one-shot HSE06 on r2SCAN+rVV10 orbitals and geometries run on nonpolar o-phase (Pbcn) ZrO2 (110) film with 4 layers of metal ions and vacuum on both sides, Miller indices referred to a 5.0 × 5.6 × 5.2 Å cell, 2 H2O adsorbed per 39 Å² surface cell on each side (remark: not checked against measurements; the Pbcn crystal isn't quite a minimum; it may have no barrier to the lower form; sensitive to the arrangement of H; only metastable; the k-mesh can miss a band edge) finished: average ionization potential of the two surfaces = 7.39 eV, depth of the conduction band minimum below the vacuum level, averaged over both faces = 1.46 eV, theoretical band gap (counting any surface states) = 5.9 eV
B3LYP-D4/C-PCM with no outer waters run on aqueous [MoO2F3(OH)]³⁻, distorted octahedral, doublet finished: largest harmonic wavenumber = 3782 1/cm
r2SCAN run on cubic indium oxide, H in an interstitial position (H_i) finished: QTAIM charge of the H atom with the defect in the +1 charge state = 0.60 e
DD-PBE0 on HSE06 geometries run on monoclinic hafnium oxide, defect pair of a F substitutional on O and N in an interstitial position (F_O–N_i), charge +1, spin 1/2, on the O site with 3 Hf at a mean 2.08 Å, about C1 symmetry, nucleus: N with 1 O at 1.39 Å and 4 Hf at 2.20 to 2.92 Å, part of the defect and with the most spin (remark: this charge is never the stable one) finished: a_iso(¹⁴N) = 24.5 MHz, dipolar hyperfine coupling T of ¹⁴N (A∥ = A_iso + 2T) = 38.7 MHz, ¹⁴N NQCC = -6.08 MHz, spin-up minus spin-down electron count in the atom's Voronoi cell = 0.721 electrons
r2SCAN with semicore states run on amorphous InGaZnO4 of low density (5.24 g/cm³), O atom (bonded to 1 In and 2 Zn at 1.92 to 2.04 Å), defect-free, quenched sample 4 (remark: such values missed their lab check; a learned potential made the glass; the sign means little, as η is near 1) finished: electric quadrupole coupling constant C_Q of the O-17 nucleus = 3.52 MHz
RPBE//rev-vdW-DF2 run on reaction Ti(HN(CH3)2)(N(CH3)2)(NH)* → Ti(N(CH3)2)(NH)* + HN(CH3)2* on N/Ti-terminated TiN(100) finished: reaction barrier measured from the adsorbed reactant = 0.71 eV
HSE06 (relaxed in HSE06) run on single water molecule incorporated molecularly or as two hydroxyl groups in amorphous indium gallium zinc oxide (In:Ga:Zn = 1:2:1), at a site beside a void where it rests at charge 0 as two hydroxyls, with O bonded to Ga at 1.83 Å, In at 2.09 Å, and O bonded to In at 2.13 Å, In at 2.28 Å, Fermi level at the conduction band minimum, against water vapour (remark: a learned potential made the glass; not checked against measurements, and a related check on crystals missed; without dispersion; one site in one model) finished: formation energy at charge 0 = -0.97 eV
r2SCAN+rVV10 run on H-covered Si0.5Ge0.5(100) surface (2×1, 1 H on each dimer atom), etch step (*Ge)(*GeH)(*Si)Si(OH) + H2O(g) → (*Ge)(*Si)Si(OH)2 + *GeH2 (H2O breaking the Si-Ge dimer bond), Si site with initial bond lengths Si–O 1.66 Å, Si–Si 2.36 Å, Si–Ge 2.40 and 2.46 Å, cleavage of the 2.46 Å bond, 1.22 nm² surface cell (remark: one random arrangement of the alloy) finished: Si-O distance at the transition state (a bond that the reaction forms) = 1.92 Å, Ge-H distance at the transition state (a bond that the reaction forms) = 2.37 Å, oxygen–hydrogen separation in the transition state for the bond that breaks = 0.99 Å, silicon–germanium separation in the transition state for the bond that breaks = 3.09 Å
rev-vdW-DF2 with HSE06 band edges run on Al7BN8 (space group Cm), Zr substitutional on Al (Zr_Al), ordered alloy, 4b site with 4 N nearest neighbors at an average distance of 1.90 Å, chemical potentials set to those of the pure elements (remark: not checked against measurements) finished: ΔHf (EF = E_VBM + Eg/2) = 0.96 eV, most stable charge state with the Fermi level at midgap = 1 e
ωB97X-D3(BJ) run on first-order saddle point for formation of HfI3 and HI from HfI4 and atomic H via gas-phase abstraction, S = 1/2 pathway finished: modulus of the imaginary frequency ω‡ = 54 1/cm, Hf–H distance for the extra bond between the two reactants = 2.61 Å, Mayer bond index of the additional Hf–H bond joining the two reactants = 0.14, sum of Hirshfeld charges on the atoms of the first reactant = -0.03 e, integrated spin density on the atoms of reactant 1 = 0.97
RPBE + Boltzmann transport run on LiPd (space group P-6m2) (remark: the same calculation in r2SCAN missed its lab check) finished: ρa(373 K), phonon-limited = 3.31 μΩ·cm, phonon-limited electrical resistivity along c at 373 K = 11.9 μΩ·cm, average electrical resistivity over crystal directions at 373 K, phonon scattering only = 4.36 μΩ·cm
rev-vdW-DF2//r2SCAN+rVV10 run on pristine Ru(0001), reaction [C4H7O]* + Ru(PhEt)(Et-chd) → [C4H7O]Ru(PhEt)* + Et-chd (Ru(PhEt)(Et-chd) = (1-ethyl-1,4-cyclohexadiene)(ethylbenzene)ruthenium) at a full inhibitor layer of butanal (bound by butanal → C4H7O* + ½ H2; 3.8 per nm²), less one molecule per cell,, 1.57 nm² surface unit cell (remark: not checked against measurements; from a constrained structure, not a true saddle) finished: ΔETS (vs. separated reactants) = 1.06 eV, activation energy from the adsorbed state = 1.83 eV
HSE06 on r2SCAN geometries run on amorphous indium zinc oxide with an atomic In:Zn ratio of 1:1, Zn atom (bonded to 4 O at 1.90 to 2.03 Å), no defects, quench #2 (remark: such values missed their lab check; a learned potential made the glass) finished: nuclear quadrupole coupling constant C_Q of ⁶⁷Zn = 15.0 MHz
optB88-vdW//r2SCAN+rVV10 run on a-Si3N4 with 4.3 NH2/nm² and 4.3 NH/nm², reaction [C5H7O2]* + RuO4 → [C5H7O2]O2RuO2* at a full inhibitor layer of acetylacetone (enol) (bound by Hacac + NH2* → C5H7O2* + NH3; 3.4 per nm²), less one molecule per cell,, 1.16 nm² surface unit cell (remark: not checked against measurements; its edge-sharing tetrahedra may be unusually reactive; one patch of a glass that a learned potential made; the slab has a lower form) finished: adsorbed-product state energy with respect to the isolated reactants = -1.55 eV
PBEsol on r2SCAN+rVV10 geometries run on perovskite (SrTiO3)_8 containing 4 substitutional Ba at Sr positions, one quasi-random cell, (001) film at -3% biaxial strain, space group P42mc, pseudocubic axes a ≤ b (remark: this method missed its lab check; for one orientation of the dopants) finished: clamped-ion permittivity ε∞,a = 6.10, clamped-ion permittivity along the b axis = 6.10, cc component of the high-frequency dielectric tensor ε∞ = 5.18
ωB97M(2)//PBE0-D3(BJ) run on the gas-phase reaction Ti(C5Me5)(NMe2)3 → Ti(C5Me5)H(NMe2)2 + MeN=CH2 (remark: not checked against measurements) finished: 298 K reaction enthalpy = 162.5 kJ/mol